Computed values

| Crystal | Case | Functional | Remark | Result |
|---|---|---|---|---|
| a 2-atom Mn cluster on Si(111), with one H on each top Si atom | lowest form found, including any reaction with the surface | GGA-PBEsol | the same calculation in r2SCAN+rVV10 missed its lab check; it reacts with the surface, and a lower structure may well be missing; its magnetic state differs between methods | cluster binding energy per atom with respect to atoms in vacuum (> 0 if bound) 2.72 eV |
| Nb_4 on β-Si3N4(10-10) (4.5 NH2 nm⁻² and 4.5 NH nm⁻²) | lowest form found, unreacted with the surface | GGA-PBEsol | the same calculation in r2SCAN+rVV10 missed its lab check; rests on an intact structure that is metastable against reacting with the surface; the program warned about an electronic state | cluster binding energy per atom with respect to atoms in vacuum (> 0 if bound) 4.74 eV |
| Al2 cluster adsorbed on monolayer WS2 | lowest form found, unreacted with the surface | HSE06+D3(BJ)//r2SCAN+rVV10 | the same calculation in r2SCAN+rVV10 missed its lab check | cluster binding energy per atom with respect to atoms in vacuum (> 0 if bound) 1.59 eV |
| 4-atom nickel cluster supported on the bare (10-10) surface of wurtzite ZnO | lowest form found, unreacted with the surface | HSE06+D3(BJ)//r2SCAN+rVV10 | the same calculation in r2SCAN+rVV10 missed its lab check; the flat form isn't level | cluster binding energy per atom with respect to atoms in vacuum (> 0 if bound) 2.61 eV; energy to split into supported clusters of 2 and 2 atoms 0.03 eV |
| In_5 cluster on α-cristobalite SiO2(101) (2.4 OSiMe3/nm², 2.4 OH/nm²) | lowest form found, unreacted with the surface | GGA-PBEsol | the same calculation in r2SCAN+rVV10 missed its lab check; may include a change of the surface itself; an atom lies within the surface; rests on an intact structure that is metastable against reacting with the surface | cluster binding energy per atom with respect to atoms in vacuum (> 0 if bound) 1.56 eV; energy to split into supported clusters of 3 and 2 atoms 2.53 eV |
| supported 6-atom In cluster on adsorbate-free C54-TiSi2(001) | lowest form found, unreacted with the surface | RPBE | the same calculation in r2SCAN+rVV10 missed its lab check; the thin slab distorts; the surface is metastable, as it has a lower form | cluster binding energy per atom with respect to atoms in vacuum (> 0 if bound) 2.12 eV |
| 6-atom Sn nanocluster on a single-layer 1T-SnS2 nanosheet | lowest form found, unreacted with the surface | rev-vdW-DF2 | the same calculation in r2SCAN+rVV10 missed its lab check; the program warned about an electronic state | cluster binding energy per atom with respect to atoms in vacuum (> 0 if bound) 2.97 eV |